Q: What does r2SCAN+rVV10 give for C$_4$H$_{24}$B$_2$MgN$_4$ in #18?
A: The formation energy per atom is -0.27 eV/atom.

Q: What does HSE06 give for CuFeO$_7$V$_2$ in #5?
A: The theoretical VBM–CBM gap is 1.37 eV.